Task: estimate the r2SCAN meta-GGA result for CaLaPd2Pt6B2 [P6/mmm].
Answer: worst-axis resistivity scaling figure of merit ρ0 × λ 30.4 ×10⁻¹⁶ Ω m²

Task: estimate the r2SCAN meta-GGA result for MgNiRhSn [F-43m].
Answer: CIELAB lightness L* 72, a* value 1, colour coordinate b* 6 and chroma C* 6

Task: estimate the r2SCAN meta-GGA result for Cs2NaZrOF5 [I4mm].
Answer: cell volume per atom 17.9 Å3/atom

Q: What does r2SCAN+rVV10 give for Tl2NpI4Br2 [C2/m]?
A: The hole mass 19° off [101] is 1.9 m0, the effective hole mass parallel to b is 5.2 m0 and the hole mass 13° off [10−1] is 8.2 m0.

Q: What does r2SCAN+rVV10 shifted to the HSE06 gap give for CsH2ICl8 [P-1]?
A: The static refractive index n(0) is 2.08, the clamped-ion dielectric permittivity ε(∞) is 4.33, the optical constant n at 589 nm is 2.25, the long-wavelength birefringence is 0.045, the 589 nm birefringence is 0.042 and the Vd is 6.8.

Q: What does r2SCAN meta-GGA give for Ba2Si3 [Cmcm]?
A: The mean imaginary part of the interband dielectric function from 800 to 2500 nm is 24.

Task: estimate the r2SCAN meta-GGA result for Sc3Au2Sn3 [P-62m].
Answer: width of the hyperbolic region 0.00 eV and mean imaginary part of the interband dielectric function from 800 to 2500 nm 39

Q: What does r2SCAN+rVV10 give for TlCl [Cmcm]?
A: The Pugh's ratio B/G is 2.95, the longitudinal sound velocity vL is 2.29 km/s, the sound velocity vT (shear mode) is 1.11 km/s, the average sound speed v_avg is 1.24 km/s, the ΘD is 120 K and the minimum lattice thermal conductivity is 0.26 W m⁻¹ K⁻¹.
When TlCl (CsCl type, Pm-3m) is measured, the longitudinal speed of sound is 2.271 km/s (298 K, Hill average from single-crystal constants, ultrasonic pulse) and the transverse speed of sound is 1.159 km/s (298 K, Hill average from single-crystal constants, ultrasonic pulse). When TlCl (Pm-3m) is measured, the Debye temperature is 125 K (from elastic constants).

Q: What does r2SCAN shifted to the HSE06 gap with spin–orbit coupling give for Bi4Ta2O11 [P-1]?
A: The E_onset (direct absorption, α = 1/μm) is 3.80 eV, the calculated absorption edge offset above Eg is 0.11 eV, the E_onset (direct absorption, α = 10/μm) is 4.01 eV, the absorption coefficient at 589 nm from direct transitions is 0.00 per μm and the theoretical maximum power conversion efficiency of a 0.5 μm thick solar cell from direct absorption is 0.3 %.

Q: What does r2SCAN+U give for Cs2Cu(SeO4)2 [P-1]?
A: The magnitude of e²qQ/h at the Cu site is 49.8 MHz, the highest NQR transition frequency for Cu is 24.9 MHz, the electric field gradient Vzz at Se is -5.23 ×10²¹ V/m² and the asymmetry parameter of the electric field gradient at Se is 0.85.

Task: estimate the r2SCAN+rVV10 shifted to the HSE06 gap result for CsK2Ag3P2 [R-3m].
Answer: ordinary refractive index at 589 nm 3.47 and c-axis refractive index at 589 nm 3.08

Q: What does r2SCAN+rVV10 shifted to the HSE06 gap give for C2H6O2N4 [P21/c]?
A: The static refractive index n(0) is 1.69, the clamped-ion dielectric permittivity ε(∞) is 2.85, the optical constant n at 589 nm is 1.71, the long-wavelength birefringence is 0.293, the 589 nm birefringence is 0.319 and the Vd is 40.

Task: estimate the r2SCAN meta-GGA result for SrTi4(AsO4)6 [R-3].
Answer: magnitude of e²qQ/h at the As site 14.4 MHz and highest NQR transition frequency for As 7.74 MHz

Q: What does r2SCAN meta-GGA give for Ca2BiGaO6 [P21/c]?
A: The electron occupation of the 6s subshell per bismuth atom is 1.0, the bismuth 6s band centre (filled states only, valence band top at zero) is -8.50 eV, the electron occupation of the 6p subshell per bismuth atom is 1.2, the bismuth 6p band centre (filled states only, valence band top at zero) is -3.68 eV, the electron occupation of the 4s subshell per gallium atom is 0.5 and the gallium 4s band centre (filled states only, valence band top at zero) is -5.72 eV.

Task: estimate the r2SCAN meta-GGA result for Nd2Pt2O7 [Fd-3m].
Answer: E(VB) − E(VB−1) 0.00 eV

Q: What does r2SCAN meta-GGA give for Sc2Rh5InB2 [P4/mbm]?
A: The cell volume per atom is 13.8 Å3/atom.